Simulation summary

When Nb6As5P [P-62m] (constrained to the Mo6As5P lattice) is calculated with DFT-r2SCAN, the minimum optical phonon frequency ω_min at the Γ point (imaginary modes negative) is 142.9 cm⁻¹. When RuAl5 [Pmmm] is calculated with PET-OMAD-S (machine-learned potential), the minimum optical phonon frequency ω_min at the Γ point (imaginary modes negative) is 126.1 cm⁻¹. We ran Vashishta (force field) on wurtzite InP (+0.75% uniaxial strain parallel to [1-100]) and found that its minimum optical phonon frequency ω_min at the Γ point (imaginary modes negative) is 75.99 cm⁻¹. We ran DFT-PBEsol on ScRhPtIn intermetallic [I-4m2] and found that its minimum optical phonon frequency ω_min at the Γ point (imaginary modes negative) is 115.9 cm⁻¹, its ρph(300 K) in the ab plane is 31.56 μΩ cm, its e-ph resistivity at 300 K (I ∥ c) is 3.339 μΩ cm, its electron-phonon coupling parameter is 0.166 and its mean free path of electrons at 300 K is 18.31 nm. We ran DFT-r2SCAN on the titanium boride Ti2B [R3m] and found that its minimum optical phonon frequency ω_min at the Γ point (imaginary modes negative) is 79.51 cm⁻¹. We ran MACE-MPA-0 (machine-learned potential) on the bismuth gallium sulfide BiGaS3 [P2_1/m] and found that its minimum optical phonon frequency ω_min at the Γ point (imaginary modes negative) is 37.35 cm⁻¹. When the platinum silicide PtSi2 [Fm-3m] is calculated with HSE12s+SOC, the minimum optical phonon frequency ω_min at the Γ point (imaginary modes negative) is 264.9 cm⁻¹. We ran DFT-HSE06 on the titanium gallium nitride Ti2GaN [R-3m] (P = 5 GPa) and found that its minimum optical phonon frequency ω_min at the Γ point (imaginary modes negative) is 140.9 cm⁻¹. When Tl2MgSiS4 [I-42m] (constrained to the K2MgSiS4 lattice) is calculated with PET-OMAD-S (machine-learned potential), the minimum optical phonon frequency ω_min at the Γ point (imaginary modes negative) is 23.19 cm⁻¹. We ran DFT-PBEsol on TiW2Ga intermetallic [P4/mmm] and found that its minimum optical phonon frequency ω_min at the Γ point (imaginary modes negative) is 148.5 cm⁻¹. We ran DFT-HSE06 on TiTaZn4 intermetallic [P4/mmm] and found that its minimum optical phonon frequency ω_min at the Γ point (imaginary modes negative) is 83.76 cm⁻¹. We ran DFT-HSE06 on TaTiGe [Fmmm] and found that its minimum optical phonon frequency ω_min at the Γ point (imaginary modes negative) is 110.9 cm⁻¹. We ran DFT-r2SCAN on the thallium ytterbium chloride Tl2YbCl4 [I4/mmm] and found that its minimum optical phonon frequency ω_min at the Γ point (imaginary modes negative) is -30.82 cm⁻¹. We ran DFT-PBEsol on the magnesium cadmium tungsten oxide MgCd2WO6 [R3] (P = 2.5 GPa) and found that its minimum optical phonon frequency ω_min at the Γ point (imaginary modes negative) is 29.39 cm⁻¹, its average high-frequency dielectric constant is 5.559, its zero-frequency electronic refractive index (directional average) is 2.358 and its Δn (ne − no) is -0.030. We ran GFN1-xTB (tight binding) on Pb3SnSeTe3 [P4/mmm] (+3% biaxial strain in the (001) plane, other dimensions held) and found that its minimum optical phonon frequency ω_min at the Γ point (imaginary modes negative) is -116.3 cm⁻¹. When V5Mo2 intermetallic [I4/mmm] (P = 5 GPa) is calculated with DFT-PBEsol, the minimum optical phonon frequency ω_min at the Γ point (imaginary modes negative) is 51.09 cm⁻¹. When Nb2RuNiSn2 [I-42d] is calculated with DFT-PBEsol, the minimum optical phonon frequency ω_min at the Γ point (imaginary modes negative) is 96.04 cm⁻¹. We ran PET-OMat-S (machine-learned potential) on Ti3Bi2 intermetallic [R-3m] and found that its minimum optical phonon frequency ω_min at the Γ point (imaginary modes negative) is 64.87 cm⁻¹. We ran DFT-PBEsol on CaCu2Sn2 intermetallic [C2/m] (-1% uniaxial strain parallel to [001]) and found that its minimum optical phonon frequency ω_min at the Γ point (imaginary modes negative) is 96.38 cm⁻¹. When the potassium aluminum niobium oxide KAl2NbO6 [R3] is calculated with DFT-PBEsol, the minimum optical phonon frequency ω_min at the Γ point (imaginary modes negative) is 174.7 cm⁻¹, the average high-frequency dielectric constant is 4.240, the zero-frequency electronic refractive index (directional average) is 2.059 and the Δn (ne − no) is -0.099. When the silver yttrium sulfide AgYS2 [I4_1/amd] is calculated with r2SCAN+D3(BJ), the minimum optical phonon frequency ω_min at the Γ point (imaginary modes negative) is -32.44 cm⁻¹, the average high-frequency dielectric constant is 7.010, the zero-frequency electronic refractive index (directional average) is 2.648 and the Δn (ne − no) is -0.167. When the manganese zinc selenide MnZnSe2 [P-4m2] is calculated with r2SCAN+rVV10 (remark: not the ground state), the minimum optical phonon frequency ω_min at the Γ point (imaginary modes negative) is 94.93 cm⁻¹. We ran DFT-PBEsol on Al2B3N5 [Imm2] (+2% (001) biaxial strain) and found that its minimum optical phonon frequency ω_min at the Γ point (imaginary modes negative) is 251.4 cm⁻¹, its direction-averaged lattice contribution to the thermal conductivity at 300 K is 77.64 W/(m K) and its Tr(κL)/3 at 300 K with zero isotopic mass variance is 80.09 W/(m K). When Mg3RhGa2 intermetallic [Immm] (-2% uniaxial strain parallel to [100]) is calculated with MACE-MPA-0 (machine-learned potential) (remark: doubtful: it relaxed to a cell whose proportions differ from the given one's by over 8%), the minimum optical phonon frequency ω_min at the Γ point (imaginary modes negative) is 68.03 cm⁻¹.